| Compound | Space group | System | Method | Remark | Result |
|---|---|---|---|---|---|
| C (carbon) | Fd-3m, cubic | Frank partial of vacancy type, Burgers vector 1/3⟨111⟩, line along ⟨110⟩, fault plane (111), core structure: 5/7 ring, with every atom fourfold, dipole array with cores 11 Å apart | dielectric-dependent r2SCAN hybrid on r2SCAN geometries | the same calculation in HSE06 missed its lab check | highest filled level above the bulk valence band (with a bulk gap of 5.59 eV) 0.14 eV; lowest empty level above the bulk valence band (with a bulk gap of 5.59 eV) 4.98 eV |
| monoclinic hafnia | P2_1/c, monoclinic | nearest-neighbor Vac_O–Vac_Hf pair, charge -1, spin 1/2, on the O site with 3 Hf at a mean 2.08 Å, about C1 symmetry, nucleus: O with 4 Hf at 2.14 to 2.26 Å, 2.74 Å from the atom with the most spin | PBEsol on HSE06 geometries | this charge is never the stable one | isotropic ¹⁷O hyperfine coupling a -3.51 MHz; axial ¹⁷O hyperfine coupling b (A∥ = a + 2b) -4.09 MHz; quadrupole coupling eQVzz/h of ¹⁷O -0.80 MHz; net spin on the atom (in its Voronoi cell) 0.023 electrons |
| wurtzite zinc oxide | - | C_O defect, charge 0, spin 1, about C1 symmetry, nucleus: O with 4 Zn at 1.97 to 1.98 Å, 3.19 Å from the atom with the most spin | r2SCAN on HSE06 geometries | - | quadrupole coupling eQVzz/h of ¹⁷O -0.46 MHz; net spin on the atom (in its Voronoi cell) 0.047 electrons |
| single Cu atom adsorbed on Mo(110) | - | non-reacted adsorption configuration | r2SCAN+rVV10 | this method missed its lab check | binding energy against the free atom (positive if bound) 3.75 eV |
| α-quartz silica | - | nearest-neighbor H_i–C_Si pair, charge -1, C1 symmetry, local vibrational mode: the 2nd highest of 6, a bend or wag of H across its bond to C | PBEsol at r2SCAN's lattice | - | harmonic wavenumber 1442 cm-1 |
| a-Ta2O5 slab with 4.7 surface OH per nm² | - | reaction O-H* + HfCp(OMe)3 → O-Hf(C5H5)(OMe)2* + MeOH (HfCp(OMe)3 = (cyclopentadienyl)trimethoxohafnium), in-plane cell area 1.27 nm² | r2SCAN+rVV10 | one patch of a glass that a learned potential made; the slab has a lower form | H-O distance at the transition state (a bond that the reaction forms) 1.23 Å; Hf-O distance at the transition state (a bond that the reaction forms) 2.16 Å; O-H distance at the transition state (a bond that the reaction breaks) 1.18 Å; Hf-O distance at the transition state (a bond that the reaction breaks) 2.10 Å; lower bound on the transition state's imaginary frequency 897 cm-1 |
| Ru (ruthenium) | P6_3/mmc, hexagonal | free-standing 1.07 nm thick (0001) film, number of atomic layers N = 5 | PBEsol + non-self-consistent spin-orbit coupling on rescaled r2SCAN geometries | - | density of states at the Fermi level 1.18 states/(eV atom) |
| Ir(CH2CHCH2)2* on Si-terminated IrSi(011) (setting with b < a < c) | - | - | r2SCAN+rVV10//rev-vdW-DF2 | the same calculation in rev-vdW-DF2 missed its lab check | formation energy (against Ir(s), CH4(g) and H2(g)) 5.08 eV |
| amorphous indium gallium zinc oxide with an atomic ratio of In:Ga:Zn = 2:1:2 | - | In atom (bonded to 5 O; 3.61 Å from the defect) at interstitial H (charge -1; as a hydroxyl; nearest metals Zn at 2.3 Å, Zn at 2.4 Å, In at 2.5 Å, In at 2.7 Å and In at 3.3 Å) | HSE06 on r2SCAN geometries | such values missed their lab check, which had only other elements; a learned potential made the glass; metals trap two of the electrons, and in HSE06 such forms are almost never as stable as charge +1; includes a lasting rearrangement of the glass | quadrupole coupling C_Q of ¹¹⁵In 205 MHz |
| isolated neutral Zr–Rh atom pair | - | lowest electronic state found, relative to the separated-atom limit | scalar-relativistic ωB97M-V | not checked against measurements | interaction energy (0.7 Å apart) 879.8 eV; interaction energy (0.8 Å apart) 523.4 eV; interaction energy (0.9 Å apart) 307.3 eV; interaction energy (1 Å apart) 181.5 eV; interaction energy (1.1 Å apart) 107.8 eV; interaction energy (1.2 Å apart) 63.71 eV |
| a-Si3N4 with an areal density of 4.3 per nm² for NH2 and 4.3 per nm² for NH | - | reaction [C3H4F3S]* + MoCl5 → Cl* + [C3H4F3S]MoCl4 at a full inhibitor layer of CF3C2H4SH (bound by CF3C2H4SH + NH2* → C3H4SF3* + NH3; 3.4 per nm²), less one molecule per cell,, in-plane cell area 1.16 nm² | r2SCAN+rVV10 | one patch of a glass that a learned potential made; the reference layer relaxed to a lower form; the slab has a lower form | reacting Mo-S distance at the transition state 2.43 Å; reacting Cl-Si distance at the transition state 2.53 Å; reacting Mo-Cl distance at the transition state 2.47 Å; reacting S-Si distance at the transition state 2.53 Å |
| amorphous indium gallium zinc oxide with an atomic ratio of In:Ga:Zn = 1:3:6 | - | O atom (neighbours Ga at 1.85 Å (which has 4 O), Zn at 2.07 Å (5 O), In at 2.26 Å (5 O), Zn at 2.41 Å (4 O); 2.43 Å from the defect) at an O vacancy (charge +1; the missing O was bonded to 1 Ga and 2 Zn; nearest metals Zn at 1.6 Å, Ga at 1.8 Å, Zn at 2.4 Å, Zn at 2.6 Å and Ga at 2.8 Å) | HSE06 on r2SCAN geometries | a learned potential made the glass; this form is never the stable one in HSE06 | net s spin on the atom (in its PAW sphere) 0.006 electrons; net p spin on the atom (in its PAW sphere) 0.075 electrons |
| adsorbate-free Cu(111) | - | O atom (bonded to H and C) of intact adsorbed acetic acid, coverage 1.14 × 10¹⁴ cm⁻² | PBEsol ΔSCF on r2SCAN+rVV10 geometries | not checked against measurements | core-level O 1s binding-energy shift (relative to O bonded to H and C in gaseous AcOH, after adding the adsorbate-free surface's work function) -1.79 eV |
| amorphous InGaZnO4 of low density (5.24 g/cm³) | - | In atom (bonded to 5 O; 3.89 Å from the defect) at interstitial H (charge +1; as a hydroxyl; nearest metals Zn at 2.7 Å, Zn at 2.7 Å, Zn at 2.7 Å, Zn at 3.5 Å and In at 3.8 Å) | LAK on r2SCAN geometries | such values missed their lab check, which had only other elements; a learned potential made the glass | quadrupole coupling C_Q of ¹¹⁵In 232 MHz |
| CoSi2 (cobalt disilicide) | Fm-3m, cubic | Ta_Si defect | LAK + defect scattering theory | not checked against measurements | residual resistivity in the dilute limit 10.4 μΩ cm per at.% |
| reaction Ni(tmeda)Cl* → Ni(tmeda)* + Cl* on Si-terminated NiSi2(111) | - | tmeda: tetramethylethylenediamine | optB88-vdW//rev-vdW-DF2 | this method puts whole depositions too far uphill | reaction energy (each species adsorbed separately) -0.39 eV |